Calculated properties

With r²SCAN with HSE06 band edges + a polaron self-interaction correction, we obtain for the point defect Gd_Al in rhombohedral AlLaO3 (R-3c) (remark: such peaks were too low in GaN) a peak photon energy emitted if electron capture by the +1 charge state is radiative of 3.29 eV.